DFT results

(001) BaIn6Pt4 surface (I-42m), 10.0 Å thin film; r²SCAN+SOC; surface energy: 1.1 J/m2
(11-20) AgPt3 surface (R-3m), 6.9 Å thin film; HISS (remark: doubtful: it includes the strain energy of another functional's geometry); surface energy: 1.7 J/m2
(101) In2Ni4Sr surface (I4/mcm), 13.8 Å thin film; r²SCAN; surface energy: 1.2 J/m2
(010) Mo2W3 surface (Fmmm), 8.9 Å thin film; PBEsol; surface energy: 3.4 J/m2
(110) CaO5TeZn surface (C2/c), 10.1 Å thin film; HSE06; surface energy: 0.7 J/m2
(101) Pd5Sc4Zr surface (P4/mmm), 9.5 Å thin film; SG4 (remark: doubtful: it includes the strain energy of another functional's geometry); surface energy: 1.8 J/m2
(101) InPd4Y5 surface (P4/mmm), 3.4 Å thin film; HSE06 (remark: doubtful: it includes the strain energy of another functional's geometry); surface energy: 1.4 J/m2
(100) Cd2MgSSe2 surface (Immm), 7.8 Å thin film; TPSS (remark: doubtful: it includes the strain energy of another functional's geometry); surface energy: 0.6 J/m2
(110) Co3MoW2 surface (Pmm2), 8.5 Å thin film; LDA (remark: doubtful: it includes the strain energy of another functional's geometry); surface energy: 3.0 J/m2
(001) La5SiTe4 surface (I4/m), 12.7 Å thin film; PBEsol; surface energy: 0.5 J/m2
(100) AgPt2 surface (P21/m), 8.1 Å thin film; r²SCAN; surface energy: 1.4 J/m2
(110) AgCa4CuN2 surface (Amm2), 4.3 Å thin film; r²SCAN; surface energy: 1.3 J/m2
(10-10) AlAs3Ga5N3 surface (P31m), 10.7 Å thin film; PBEsol; surface energy: -0.1 J/m2
(100) Ir3Zn surface (I4/mmm), 5.7 Å thin film; PET-OMAD-S (machine-learned potential); surface energy: 2.6 J/m2
AlNbC2 (R-3m), (11-20) surface, 9.3 Å film; mBEEF (remark: doubtful: it includes the strain energy of another functional's geometry); surface energy: 2.6 J/m2
V2CoNiSi2 (R-3m), (11-20) surface, 3.8 Å film; r²SCAN (remark: doubtful); surface energy: 1.9 J/m2